Sb4Se3S3 (Pmn21), -2.4% biaxial strain in the (010) plane by PBE+D3(BJ) (remark: doubtful: the k-points may have missed a band edge, or a crossing of bands) → electron band mass 0.38 m_0
HfTi3O8 (Cm), at 5 GPa by PBE → electron band mass 0.70 m_0